{"formula": "monoclinic AlIn4N6Sc", "sg": "Pm, monoclinic", "xc": "DFT-LDA", "remark": "doubtful: it includes the strain energy of another functional's geometry", "Sc5AlN6–In5AlN6 mixing energy (P2/m endmembers as reference) [meV atom⁻¹]": 26.50}
{"formula": "monoclinic AlIn3N6Sc2", "sg": "P2/m, monoclinic", "xc": "r2SCAN meta-GGA", "Sc5AlN6–In5AlN6 mixing energy (P2/m endmembers as reference) [meV atom⁻¹]": 40.75}